DFT results

CuInSSe [P3m1], (11-20) surface, 4.0 Å film
functional: MS2
remark: doubtful: it includes the strain energy of another functional's geometry
E_surf: 0.27 J/m2

SnGeS4, neutral Ge vacancy in a sheet, 24-atom cell
functional: HSE06@PBE
conduction band minimum below the vacuum level: 5.19 eV

Ga₃AsP₂ [Cc, monoclinic]
functional: PBE
E_form: -0.40 eV atom⁻¹

ordered In₀.₈Al₀.₂P₀.₆Sb₀.₄ [R3m, rhombohedral]
functional: PBEsol
cell volume per atom: 27.8 Å³ per atom

Zr₆NiTe₂ (zirconium nickel telluride) [P6̄2m, hexagonal], Hf_Zr defect (14-fold site), 16.7% Hf
functional: AM05
DOS within ~0.4 eV of EF: 0.659 states/eV per atom

Bi2Te2Se, neutral Bi-on-Te antisite in a sheet, under -1% of biaxial strain in its plane, 35-atom cell
functional: HSE06
remark: doubtful
M_tot per cell: 1 μB
maximum local spin moment: 0.286 μB

B20 CoGe [P213]
functional: r2SCAN
cell volume per atom: 12.0 Å³ per atom

ordered W₀.₅Mo₀.₅Se₁.₇₅Te₀.₂₅ [Cm, monoclinic], neutral Fᵢ defect, 24-atom cell, from the pure elements
functional: PET-MAD-S 1.6 (machine-learned potential)
remark: doubtful: it includes the strain energy of another functional's geometry
energy of formation: -0.82 eV

ordered Hf₀.₅Ti₀.₅Si (100) surface [Pmn2₁, orthorhombic], 3.7 Å film
functional: PBEsol
E_surf: 2.19 J/m2

Hf₅ZrN₆ (hafnium zirconium nitride) [C2/m, monoclinic], (100) surface, 14.5 Å film
functional: PBEsol
DOS within ~0.2 eV of EF: 0.359 states/eV per atom

K₂PtC₂ (potassium platinum carbide) [P3̄m1, trigonal], (112̄0) surface, 10.2 Å film
functional: LDA
ionization potential: 2.28 eV

BN [P-6m2]
functional: LDA
electron effective mass: 0.85 m_0

Nb₃Au intermetallic [Pm3̄n, cubic]
functional: LDA
E_form: -0.15 eV atom⁻¹

ordered Mg₀.₅Cd₀.₅S (112̄0) surface [P3m1, trigonal], 8.2 Å film
functional: r2SCAN
E_surf: 0.52 J/m2

hafnium oxide (HfO₂) [P4₂/nmc, tetragonal], (100) surface, 10.8 Å film
functional: PBEsol
conduction band minimum below the vacuum level: 2.14 eV
expt.: HfO2 (phase not stated): electron affinity = 2.5 eV

MoOS [Cmmm], (100) surface, 10.4 Å film
functional: PBE
work function: 4.99 eV

ordered Mg₀.₄Hg₀.₄Zn₀.₂Te (010) surface [Cm, monoclinic], 9.0 Å film
functional: WC
remark: doubtful: it includes the strain energy of another functional's geometry
E_surf: 0.30 J/m2

Co₂Pd intermetallic [I4/mmm, tetragonal]
functional: LDA
DOS within ~0.4 eV of EF: 1.130 states/eV per atom
spin polarization P close to the Fermi level: -56.48 %
maximum local spin moment: 1.746 μB

TiSnPt₂S₂Se₆ [Cm, monoclinic]
functional: rev-vdW-DF2
cell volume per atom: 22.5 Å³ per atom

ordered In₀.₈Al₀.₂Sb₀.₄As₀.₆ [C2, monoclinic]
functional: PET-OMat-S (machine-learned potential)
E_form: -0.20 eV atom⁻¹

Cd6S3TeSe2 [P31m], (10-10) surface, 13.0 Å film
functional: r2SCAN
conduction band minimum below the vacuum level: 4.29 eV

GdYN₂ (gadolinium yttrium nitride) [P4/mmm, tetragonal], (110) surface, 7.3 Å film
functional: PBEsol
work function: 2.89 eV

zinc silicon nitride (ZnSiN₂) [P3m1, trigonal]
functional: HSE06@PBE
calculated minimum direct energy gap: 2.232 eV

HfSnS₂Se₂, nanosheet
functional: LAK
remark: doubtful
conduction band minimum below the vacuum level: 6.00 eV

GaBAs₂ [R3m, rhombohedral], neutral As_Ga defect, 28-atom cell, from the pure elements
functional: r²SCAN+D3(BJ)
remark: doubtful: it includes the strain energy of another functional's geometry
energy of formation: 2.19 eV

WCu5 [P6322]
functional: MACE-MPA-0 (machine-learned potential)
lowest optical-branch frequency at the BZ center (negative for an imaginary mode): 57.77 cm^-1

ordered WTiS₂.₅Te₁.₅ [Cm, monoclinic]
functional: LDA
remark: doubtful: it includes the strain energy of another functional's geometry
E_form: -0.81 eV atom⁻¹

Na₃AgI₄ (sodium silver iodide) [P4̄3m, cubic]
functional: PBE
average ε∞: 3.002

chalcopyrite magnesium silicon nitride (110) surface, 14.7 Å film
functional: PBEsol
ionization potential: 5.37 eV

MgS [P63mc], neutral Mg interstitial, 64-atom cell
functional: PBE
M_tot per cell: 0.000 μB
maximum local spin moment: 0.000 μB

omega-phase titanium (101̄0) surface, 18.5 Å film
functional: MACE-MPA-0 (machine-learned potential)
E_surf: 2.28 J/m2
expt.: Ti (P63/mmc): mean surface energy = 1.7 J/m²

TaNbCN [R3m, rhombohedral], neutral V_Nb defect, 28-atom cell
functional: PBE
DOS within ~0.4 eV of EF: 0.313 states/eV per atom